Calculated properties

trigonal Pt₅NiAl₉ (P3m1, trigonal), Ni(Al)× defect (site 3 of 9), 45-atom cell, chemical potentials of the pure elements by DFT-PBEsol => formation enthalpy 1.85 eV
rhombohedral Zr₆V₅BiC₂ (R3m, rhombohedral), dopants far apart by DFT-r2SCAN => length of lattice vector a 8.774 Å, c lattice constant 21.36 Å, minimum Bi–Bi separation 5.420 Å